{"formula": "Bi2AlGa", "sg": "R3m, #160", "xc": "PBEsol", "single-crystal elastic constant C44 [GPa]": 19.01, "ν_VRH": 0.284, "longitudinal wave speed cL in a polycrystal [km s⁻¹]": 3.259, "S-wave velocity of the polycrystalline material [km s⁻¹]": 1.789, "Debye temperature from elastic wave velocities [K]": 187.2}
{"formula": "ZnSnPF", "sg": "P4/mmm, #123", "xc": "CHGNet 0.3.0 (machine-learned potential)", "single-crystal elastic constant C44 [GPa]": 5.09, "ν_VRH": 0.378, "longitudinal wave speed cL in a polycrystal [km s⁻¹]": 4.454, "S-wave velocity of the polycrystalline material [km s⁻¹]": 1.973, "Debye temperature from elastic wave velocities [K]": 247.9}
{"formula": "Al4TiC4", "sg": "P-3m1", "xc": "SevenNet-l3i5 (machine-learned potential)", "single-crystal elastic constant C44 [GPa]": 108.2, "ν_VRH": 0.232, "longitudinal wave speed cL in a polycrystal [km s⁻¹]": 9.713, "S-wave velocity of the polycrystalline material [km s⁻¹]": 5.735, "Debye temperature from elastic wave velocities [K]": 843.2}
{"formula": "SnSi5", "sg": "P3m1, #156", "case": "lattice parameters set to GeSi5 values", "xc": "PET-OMat-S (machine-learned potential)", "single-crystal elastic constant C44 [GPa]": 40.81, "ν_VRH": 0.301, "longitudinal wave speed cL in a polycrystal [km s⁻¹]": 6.941, "S-wave velocity of the polycrystalline material [km s⁻¹]": 3.704, "Debye temperature from elastic wave velocities [K]": 447.3}